DFT results

| formula | case | theory | mixing enthalpy ΔH$_{mix}$ with respect to Ti$_3$SSe$_5$ and W$_3$SSe$_5$ in the same 2D structure [meV atom⁻¹] |
|---|---|---|---|
| TiW$_2$SSe$_5$ | 2D sheet | GFN1-xTB (tight binding) | 66.36 |